Relaxed structures from a DFT study of Mg on In's site at the In core of the 90° Shockley partial in InP (F-43m)

They can include metastable forms and reference structures, such as a clean host or a free molecule. Learned potentials proposed many of the starting structures, and made any amorphous part.

The defect in the dipole's cell (In287MgP288, charge -1), relaxed in r2SCAN:
576
Lattice="20.4103 -20.5032 0.021 22.9027 20.5032 -0.0398 0 0 16.707" pbc="T T T"
P 11.419 -10.66 0.023
P 21.138 -7.262 0.002
P 28.303 -7.266 0
In 23.545 -6.398 -0.001
In 30.702 -6.434 0.022
In 8.946 -6.312 0.021
P 30.783 -3.867 0.009
P 37.692 -3.932 0
P 8.889 -3.78 0.024
P 23.698 -3.837 -0.005
In 3.968 -2.98 0.007
In 18.921 -2.99 -0.004
In 1.109 0.424 0.003
In 8.192 0.431 0.029
P 36.876 2.937 -0.007
P 22.071 2.988 -0.012
In 17.368 3.89 -0.007
In 24.486 3.865 -0.014
P 17.44 6.436 0.003
P 24.599 6.42 -0.006
P 31.885 6.365 0.04
In 19.829 7.277 -0.005
In 27.019 7.269 0
In 34.308 7.264 -0.006
P 12.648 9.787 -0.015
P 19.841 9.83 0.003
P 27.054 9.827 -0.005
In 15.041 10.621 0.031
In 22.237 10.692 -0.009
In 29.474 10.693 0.009
P 29.444 13.249 -0.013
P 22.183 13.25 -0.015
In 17.391 14.022 -0.004
In 24.59 14.106 -0.02
In 19.638 17.492 -0.031
P 3.528 -0.441 0.065
In 31.867 3.787 0.114
P 15.006 13.171 0.088
In 14.523 0.567 0.19
In 33.184 -3.089 0.288
P 33.931 -0.617 0.902
In 12.004 0.564 1.418
P 36.004 -0.629 1.743
P 12.771 -3.72 1.912
In 12.691 -6.268 2.041
P 30.052 -0.497 2.006
In 25.386 0.447 1.99
In 40.846 0.447 2.04
P 11.422 3.025 2.005
In 6.748 3.9 2.032
In 13.781 3.925 2.041
In 9.063 7.278 2.027
In 23.225 17.51 2.05
P 22.836 20.056 2.047
P 17.621 -17.508 2.089
In 20.034 -16.649 2.094
P 19.911 -14.095 2.092
P 27.077 -14.055 2.067
In 15.031 -13.261 2.098
In 22.319 -13.242 2.09
P 15.036 -10.686 2.093
P 22.285 -10.685 2.087
P 29.447 -10.681 2.076
In 31.858 -9.905 2.087
In 17.463 -9.82 2.095
In 24.684 -9.821 2.088
In 10.219 -9.74 2.115
P 31.845 -7.364 2.092
P 17.519 -7.257 2.099
P 24.721 -7.265 2.085
P 10.242 -7.163 2.097
In 19.942 -6.403 2.092
In 27.12 -6.423 2.084
P 27.229 -3.863 2.075
P 5.217 -3.81 2.112
P 20.103 -3.843 2.095
In 36.514 -3.143 2.102
In 15.259 -2.959 2.071
In 22.523 -2.968 2.079
In 29.624 -3.039 2.094
In 7.656 -2.923 2.106
P 15.896 -0.462 2.112
P 22.948 -0.427 2.057
In 4.787 0.425 2.129
In 18.261 0.414 2.104
P 4.386 2.974 2.07
P 18.504 2.975 2.08
P 25.709 2.994 2.062
In 35.544 3.726 2.08
In 20.893 3.849 2.081
In 28.163 3.829 2.072
P 35.507 6.321 2.069
P 21.004 6.407 2.085
P 28.245 6.395 2.082
P 13.838 6.464 2.078
In 30.678 7.249 2.132
In 16.241 7.254 2.091
In 23.403 7.279 2.084
P 16.244 9.803 2.114
P 23.437 9.839 2.082
P 30.711 9.827 2.096
In 18.634 10.657 2.093
In 25.848 10.701 2.081
P 18.585 13.211 2.094
P 25.813 13.261 2.073
In 20.971 14.084 2.076
In 28.232 14.136 2.074
P 20.835 16.64 2.059
In 34.225 -6.544 2.222
P 7.231 -0.378 2.241
P 33.033 2.886 2.251
P 34.166 -4.004 2.409
In 32.353 0.418 2.651
P 12.309 -0.418 3.834
In 28.831 0.43 4.038
In 37.084 0.428 3.993
In 11.68 -2.903 4.061
P 26.447 -0.438 4.129
P 39.561 -0.439 4.057
P 14.921 2.966 4.117
P 36.847 2.97 4.15
P 7.872 3.103 4.138
In 39.288 3.84 4.131
In 10.265 3.929 4.099
P 10.254 6.475 4.116
P 24.433 16.649 4.145
In 19.637 17.524 4.134
P 21.224 -17.521 4.181
In 23.627 -16.664 4.182
P 16.275 -14.105 4.18
P 23.504 -14.108 4.179
In 25.899 -13.251 4.173
In 18.697 -13.247 4.179
P 11.422 -10.675 4.194
P 18.677 -10.688 4.177
P 25.852 -10.697 4.174
In 28.249 -9.874 4.168
In 13.838 -9.766 4.176
In 21.09 -9.831 4.176
P 21.142 -7.273 4.174
P 28.249 -7.331 4.174
P 13.868 -7.192 4.157
In 30.661 -6.596 4.187
In 16.314 -6.365 4.187
In 23.544 -6.402 4.171
In 9.041 -6.222 4.185
P 30.643 -4.071 4.166
P 37.702 -3.906 4.205
P 16.449 -3.805 4.196
P 23.69 -3.846 4.165
P 9.073 -3.621 4.189
In 3.938 -2.991 4.185
In 18.904 -2.968 4.18
In 26.093 -2.985 4.161
P 3.533 -0.447 4.174
P 19.36 -0.435 4.231
In 1.133 0.431 4.151
In 14.702 0.39 4.18
In 21.787 0.435 4.175
P 29.357 2.949 4.183
P 22.087 2.987 4.164
In 17.307 3.824 4.16
In 24.502 3.858 4.154
P 17.407 6.385 4.179
P 24.617 6.42 4.164
P 31.88 6.355 4.244
In 19.8 7.245 4.172
In 34.31 7.245 4.164
In 12.651 7.279 4.165
In 27.036 7.286 4.166
P 12.64 9.822 4.173
P 19.828 9.803 4.177
P 27.083 9.853 4.165
In 15.048 10.608 4.21
In 22.223 10.676 4.171
In 29.506 10.743 4.173
P 22.174 13.234 4.164
P 29.514 13.321 4.157
In 17.393 14.04 4.189
In 24.578 14.094 4.158
In 31.85 3.778 4.333
P 15.026 13.149 4.264
In 8.351 0.578 4.369
In 32.929 -3.126 4.488
P 32.255 -0.636 5.127
In 10.84 0.577 5.639
P 30.176 -0.631 5.949
P 36.12 -0.503 6.138
In 40.817 0.431 6.147
In 29.585 -3.126 6.238
In 25.359 0.462 6.246
P 11.425 3.031 6.168
In 13.816 3.846 6.219
In 20.886 3.837 6.248
In 28.129 3.859 6.245
P 13.832 6.407 6.237
In 9.065 7.27 6.218
P 25.805 13.245 6.244
In 20.972 14.092 6.249
In 28.224 14.11 6.239
P 20.831 16.652 6.227
In 23.221 17.521 6.23
P 22.845 20.072 6.194
P 17.597 -17.52 6.262
In 20.018 -16.663 6.267
P 19.9 -14.106 6.27
P 27.079 -14.068 6.273
In 22.31 -13.253 6.268
In 15.073 -13.222 6.27
P 15.056 -10.659 6.26
P 22.277 -10.694 6.267
P 29.448 -10.684 6.259
In 31.852 -9.884 6.287
In 10.222 -9.755 6.281
In 17.481 -9.815 6.265
In 24.674 -9.829 6.259
P 17.536 -7.258 6.259
P 24.708 -7.275 6.262
P 31.844 -7.341 6.299
P 10.234 -7.173 6.277
In 27.109 -6.451 6.264
In 19.956 -6.404 6.262
In 12.679 -6.295 6.263
P 27.194 -3.896 6.26
P 5.204 -3.842 6.264
P 20.115 -3.849 6.257
P 12.745 -3.713 6.272
In 36.506 -3.051 6.277
In 22.533 -2.976 6.258
In 7.625 -2.925 6.253
In 15.251 -2.917 6.299
P 6.99 -0.437 6.313
P 22.955 -0.437 6.261
In 4.624 0.419 6.296
In 18.111 0.425 6.304
P 4.38 2.98 6.257
P 18.482 2.973 6.254
P 25.691 3.006 6.253
In 35.636 3.848 6.28
In 6.756 3.881 6.255
P 21 6.399 6.258
P 28.234 6.418 6.263
P 35.556 6.406 6.255
In 16.226 7.238 6.269
In 23.402 7.267 6.251
In 30.665 7.275 6.307
P 16.24 9.789 6.296
P 23.435 9.827 6.256
P 30.704 9.846 6.271
In 18.633 10.643 6.265
In 25.847 10.686 6.252
P 18.592 13.196 6.267
In 34.235 -6.534 6.367
P 15.652 -0.377 6.41
P 33.217 2.941 6.433
P 34.19 -3.989 6.486
In 33.843 0.465 6.824
P 10.575 -0.434 8.025
In 29.129 0.438 8.192
In 37.358 0.404 8.171
In 25.893 -13.204 8.345
P 25.871 -10.653 8.348
In 28.276 -9.823 8.344
P 13.897 -7.228 8.331
P 16.491 -3.842 8.345
P 23.702 -3.837 8.348
In 18.932 -2.988 8.35
In 26.106 -2.959 8.342
In 11.275 -2.903 8.262
P 19.362 -0.452 8.343
P 39.742 -0.455 8.28
P 26.645 -0.43 8.259
In 21.764 0.44 8.328
P 36.875 2.936 8.347
P 7.929 2.978 8.322
P 22.072 2.989 8.342
P 29.392 2.979 8.311
P 14.997 3.1 8.333
In 10.291 3.885 8.269
In 17.371 3.893 8.347
In 24.487 3.866 8.34
In 39.291 3.852 8.325
P 10.251 6.437 8.299
P 24.601 6.422 8.347
In 12.653 7.24 8.324
In 19.83 7.279 8.348
In 34.308 7.26 8.348
P 12.646 9.785 8.338
P 27.056 9.831 8.348
In 22.238 10.693 8.344
P 22.185 13.251 8.339
P 29.444 13.253 8.34
In 17.391 14.022 8.35
In 24.591 14.106 8.333
P 24.456 16.662 8.316
In 19.637 17.492 8.323
P 21.215 -17.523 8.357
In 23.615 -16.662 8.361
P 16.28 -14.095 8.362
P 23.509 -14.101 8.356
In 18.701 -13.239 8.361
P 11.418 -10.662 8.377
P 18.677 -10.68 8.358
In 13.846 -9.794 8.354
In 21.091 -9.824 8.356
P 21.142 -7.264 8.356
P 28.303 -7.266 8.353
In 8.96 -6.359 8.372
In 16.338 -6.395 8.351
In 23.548 -6.398 8.353
In 30.702 -6.435 8.376
P 30.782 -3.867 8.362
P 37.691 -3.933 8.353
P 8.852 -3.806 8.371
In 3.971 -2.978 8.362
P 3.53 -0.441 8.42
In 1.108 0.424 8.356
In 8.184 0.398 8.387
P 17.44 6.439 8.357
P 31.884 6.365 8.393
In 27.021 7.271 8.354
P 19.842 9.831 8.357
In 15.04 10.62 8.384
In 29.477 10.693 8.362
P 15.005 13.17 8.441
In 14.536 0.584 8.549
In 31.867 3.787 8.467
In 33.184 -3.089 8.642
P 33.931 -0.617 9.256
In 12.048 0.586 9.829
P 36.003 -0.63 10.097
P 12.756 -3.712 10.283
In 25.388 0.447 10.343
P 17.621 -17.509 10.443
In 20.034 -16.65 10.448
P 19.912 -14.096 10.446
P 27.079 -14.061 10.417
In 22.319 -13.243 10.443
P 15.038 -10.688 10.447
P 22.286 -10.685 10.441
P 29.446 -10.681 10.428
In 31.857 -9.905 10.441
In 17.465 -9.824 10.448
In 24.684 -9.821 10.44
P 31.844 -7.365 10.446
P 24.722 -7.265 10.439
In 19.946 -6.405 10.445
In 27.121 -6.423 10.438
In 12.68 -6.289 10.389
P 27.23 -3.863 10.429
P 20.109 -3.845 10.446
In 22.528 -2.967 10.431
In 29.625 -3.039 10.447
In 15.283 -2.933 10.414
P 30.052 -0.497 10.359
P 22.95 -0.426 10.409
In 40.846 0.447 10.393
P 4.389 2.974 10.423
P 11.422 3.038 10.362
P 18.505 2.979 10.435
P 25.71 2.995 10.415
In 35.544 3.726 10.434
In 28.163 3.829 10.426
In 6.755 3.892 10.385
In 13.785 3.933 10.401
In 20.895 3.851 10.436
P 35.507 6.321 10.424
P 21.005 6.409 10.438
P 28.245 6.396 10.436
P 13.839 6.47 10.434
In 9.062 7.277 10.38
In 16.243 7.256 10.446
In 23.405 7.281 10.438
P 23.439 9.84 10.436
In 18.635 10.658 10.447
In 25.85 10.702 10.436
P 18.585 13.212 10.448
P 25.815 13.263 10.426
In 20.972 14.084 10.43
In 28.235 14.133 10.435
P 20.836 16.641 10.411
In 23.226 17.51 10.403
P 22.836 20.056 10.399
In 15.031 -13.264 10.452
In 10.22 -9.75 10.473
P 17.523 -7.26 10.451
P 10.235 -7.168 10.462
P 5.227 -3.811 10.463
In 36.513 -3.143 10.456
In 7.659 -2.915 10.51
P 15.901 -0.442 10.472
In 4.786 0.426 10.485
In 18.273 0.419 10.461
In 30.678 7.249 10.486
P 16.245 9.804 10.468
P 30.709 9.828 10.452
In 34.225 -6.544 10.576
P 7.238 -0.375 10.608
P 33.033 2.886 10.605
P 34.165 -4.004 10.763
In 32.353 0.418 11.005
P 12.302 -0.412 12.223
In 37.084 0.428 12.346
P 39.561 -0.439 12.41
In 28.831 0.43 12.392
P 21.225 -17.52 12.534
In 23.628 -16.663 12.536
P 16.275 -14.105 12.534
P 23.504 -14.108 12.531
In 25.899 -13.251 12.522
In 18.697 -13.247 12.533
P 18.677 -10.688 12.531
P 25.852 -10.697 12.526
In 28.25 -9.874 12.521
In 13.837 -9.762 12.525
In 21.09 -9.831 12.529
P 21.142 -7.273 12.528
P 28.249 -7.331 12.527
P 13.866 -7.186 12.506
In 30.661 -6.596 12.54
In 16.313 -6.364 12.534
In 23.545 -6.402 12.525
P 30.643 -4.071 12.52
P 16.451 -3.804 12.537
P 23.69 -3.845 12.52
In 3.942 -2.99 12.542
In 18.906 -2.968 12.527
In 26.093 -2.985 12.515
In 11.683 -2.897 12.475
P 3.533 -0.447 12.527
P 26.448 -0.438 12.483
In 1.134 0.431 12.504
In 21.79 0.435 12.529
P 29.357 2.95 12.537
P 14.921 2.966 12.474
P 22.088 2.988 12.518
P 36.847 2.971 12.503
P 7.87 3.102 12.494
In 17.307 3.823 12.516
In 39.288 3.84 12.484
In 10.261 3.933 12.46
In 24.503 3.858 12.508
P 17.408 6.385 12.533
P 24.618 6.421 12.518
P 10.252 6.48 12.47
In 19.801 7.246 12.526
In 34.31 7.247 12.519
In 12.65 7.281 12.522
In 27.036 7.286 12.521
P 12.64 9.824 12.527
P 19.828 9.803 12.53
P 27.083 9.854 12.519
In 22.223 10.677 12.525
In 29.507 10.744 12.532
P 22.175 13.234 12.517
P 29.515 13.322 12.517
In 17.393 14.04 12.542
In 24.579 14.095 12.513
P 24.436 16.649 12.495
In 19.637 17.524 12.487
P 11.422 -10.673 12.553
In 9.042 -6.219 12.561
P 37.702 -3.906 12.558
P 9.075 -3.619 12.567
P 19.365 -0.435 12.587
In 14.702 0.388 12.553
P 31.88 6.356 12.598
In 15.049 10.609 12.564
P 15.026 13.15 12.618
In 8.372 0.579 12.741
In 31.85 3.778 12.687
In 32.928 -3.126 12.842
P 32.255 -0.636 13.481
In 10.84 0.581 14.057
P 30.176 -0.631 14.303
P 36.121 -0.503 14.491
In 40.818 0.432 14.501
P 11.426 3.046 14.523
P 22.846 20.072 14.547
P 17.598 -17.519 14.616
In 20.018 -16.663 14.621
P 19.901 -14.105 14.624
P 27.078 -14.061 14.624
In 22.311 -13.252 14.621
In 15.073 -13.218 14.623
P 15.053 -10.655 14.611
P 22.277 -10.693 14.621
P 29.448 -10.681 14.613
In 31.853 -9.883 14.641
In 17.479 -9.811 14.617
In 24.675 -9.83 14.612
In 10.222 -9.74 14.639
P 17.532 -7.254 14.61
P 24.707 -7.275 14.616
P 10.241 -7.162 14.645
In 27.109 -6.451 14.618
In 19.952 -6.403 14.614
In 12.686 -6.258 14.614
P 27.193 -3.896 14.615
P 5.204 -3.837 14.617
P 20.11 -3.848 14.609
P 12.755 -3.701 14.648
In 29.585 -3.126 14.592
In 36.506 -3.051 14.63
In 22.529 -2.976 14.611
In 15.231 -2.939 14.64
P 22.955 -0.437 14.616
In 4.628 0.42 14.649
In 25.359 0.461 14.6
P 4.377 2.981 14.61
P 18.483 2.97 14.608
P 25.691 3.006 14.607
In 20.885 3.836 14.602
In 35.637 3.849 14.633
In 6.751 3.891 14.605
In 13.817 3.85 14.577
In 28.129 3.86 14.598
P 13.835 6.411 14.592
P 21 6.398 14.611
P 28.235 6.418 14.617
P 35.556 6.407 14.609
In 16.228 7.24 14.623
In 9.065 7.272 14.572
In 23.402 7.267 14.605
P 23.435 9.827 14.609
P 30.707 9.847 14.626
In 18.634 10.644 14.619
In 25.846 10.686 14.607
P 18.593 13.197 14.62
P 25.805 13.245 14.598
In 20.973 14.093 14.602
In 28.222 14.115 14.601
P 20.832 16.652 14.579
In 23.223 17.522 14.581
P 31.845 -7.34 14.653
In 34.236 -6.534 14.721
In 7.632 -2.924 14.663
P 6.988 -0.432 14.671
In 18.11 0.421 14.66
In 30.666 7.277 14.662
P 16.242 9.791 14.65
P 34.19 -3.988 14.839
P 15.66 -0.395 14.767
P 33.218 2.942 14.786
In 33.843 0.466 15.177
P 10.516 -0.481 16.376
In 29.129 0.438 16.546
In 37.359 0.405 16.524
Mg 11.295 -2.9 16.62
P 39.743 -0.455 16.634
P 26.645 -0.431 16.614
In 10.289 3.89 16.626
P 21.214 -17.523 16.711
In 23.614 -16.661 16.714
P 16.279 -14.092 16.715
P 23.508 -14.1 16.71
In 18.701 -13.237 16.714
In 25.892 -13.202 16.699
P 18.675 -10.677 16.711
P 25.871 -10.651 16.702
In 13.844 -9.785 16.706
In 21.089 -9.822 16.709
In 28.276 -9.823 16.698
P 13.895 -7.225 16.682
In 16.331 -6.389 16.704
P 16.486 -3.839 16.699
In 26.103 -2.959 16.696
P 19.362 -0.455 16.697
In 21.761 0.438 16.682
P 7.92 3.003 16.675
P 29.392 2.979 16.665
P 14.997 3.087 16.685
In 39.291 3.854 16.678
P 10.252 6.442 16.654
In 12.654 7.242 16.679
P 24.453 16.662 16.669
